Simulation summary

formula & space group & system & method & remark & net magnetization [Bohr magnetons per atom] \\
\hline
K2MnHgCl6 & P-1 & (110) surface, 14.4 Å film & PBEsol & not the ground state & 0.50 \\
Li2NiO3 (lithium nickel oxide) & C2/m, No. 12 & (010) surface, 12.6 Å film & EV93 & - & 0.11 \\
WMoVSe6 & Cm & sheet, 1 layer & HSE06+D3(BJ) & - & 0.11 \\
CoPt4Cu5 & P-1 & - & r2SCAN & - & 0.28 \\
Mn-Fe-Co compound Mn3Fe2Co2 & R3m, No. 160 & (11-20) surface, 3.6 Å film & r2SCAN & - & 2.94 \\
Ru-Co-Ni compound RuCo4Ni2 & I4mm, No. 107 & (100) surface, 3.8 Å film & PBEsol+SOC & - & 1.21 \\
orthorhombic CrEuO3 & - & - & HSE06 & not the ground state & 1.80 \\
MgInVCl6 & P312 & - & PBEsol & - & 0.22 \\
MnIr2Al4 & R-3m & - & LDA & - & 0.43 \\
Ir-Co-Ni compound IrCo7Ni2 & C2/m, No. 12 & (100) surface, 18.7 Å film & HSE06 & - & 1.60 \\
Co2Si3 & P-3m1 & (0001) surface, 13.9 Å film & PBEsol+SOC & - & 0.08 \\
Pt2Fe3Si2 (platinum iron silicide) & C2/m, No. 12 & - & r2SCAN & - & 1.12 \\